Simulation summary

CsKWBr<sub>6</sub> (F-43m, no. 216) | PET-OMat-S (machine-learned potential) | volume: 36 Å3/atom
X2-Sc2SiO5 (C2/c), +1.5% biaxial strain in the (001) plane, other dimensions held | PBEsol | ΔE vs. the undeformed cell: 5.486 meV atom⁻¹ | average in-plane stress (tensile positive): 5.159 GPa